Simulation summary

Compound & Case & Functional & Remark & ¹⁷O quadrupole coupling constant (C_Q) [MHz] \\
\hline
non-crystalline In–Ga–Zn oxide with [In]:[Ga]:[Zn] = 2:1:3 & O atom (bonded to 1 In, 1 Ga and 2 Zn at 1.87 to 2.24 Å), defect-free, quenched sample 3 & LAK on r2SCAN geometries & such values missed their lab check; a learned potential made the glass & -2.75 \\